First-principles data

## amorphous HfO2 with 6.7 OH per nm², Cl atom (bonded to Si, and to Hf of the surface; one of 2 alike) of intact adsorbed SiMe2Cl2, coverage 0.84 per nm²
r2SCAN+rVV10 results
remark: one small patch, and a learned potential made the glass; at best metastable, as a reacted form is lower; a bond of the surface opens
internuclear distance of the chlorine-silicon bond: 2.39 Å
d(Cl–Hf_surf): 2.97 Å
height above the topmost non-hydrogen atom of the adsorbate-free surface: -1.3 Å